DFT results

compound  space group  case  theory  remark  result
PuCu$_2$Si$_2$  I4/mmm  -  GGA-PBEsol  -  formation energy from the elements -0.53 eV atom⁻¹
CO$_2$ (carbon dioxide)  P4$_2$/mnm  -  DD-r²SCANH  -  calculated direct gap E$_g$,dir 12.40 eV
C26H26Br2N2Se3  P-1  -  LDA  doubtful: it includes the strain energy of another functional's geometry  formation energy from the elements -0.01 eV atom⁻¹
Cd$_3$NbAu$_4$  P4/mmm  -  HSE  -  elastic constant C$_{33}$ 145.1 GPa; elastic constant C$_{44}$ 54.52 GPa; VRH Poisson's ratio 0.356; polycrystalline P-wave velocity 3.501 km/s; transverse acoustic velocity v$_T$ in polycrystalline form 1.656 km/s; Debye temperature Θ$_D$ from the average sound velocity 209.9 K
MnFe2  Cmcm  -  GGA-PBEsol  -  average DOS within approximately ±0.2 eV of the Fermi level 1.177 states/eV per atom; Hill shear modulus 197.0 GPa; aggregate Young's modulus Y (VRH) 491.1 GPa; VRH Poisson's ratio 0.246; polycrystalline P-wave velocity 7.950 km/s; transverse acoustic velocity v$_T$ in polycrystalline form 4.612 km/s
Sc$_4$AgGa$_2$In  R$\bar{3}$m  -  SOGGA  -  V/N 19.3 A^3/atom
Pb$_5$HgSe$_6$  C2/m  under biaxial strain of +0.75% in the (001) plane  HSE  -  calculated electronic band gap 0.67 eV
Sc2HfZr3Al6  P1  -  GGA-PBEsol  doubtful: it relaxed to a cell whose proportions differ from the given one's by over 8%  average DOS within approximately ±0.4 eV of the Fermi level 0.764 states/eV per atom; total energy with respect to the Imm2 configuration with 33% unlike-atom pairs -2.703 meV per atom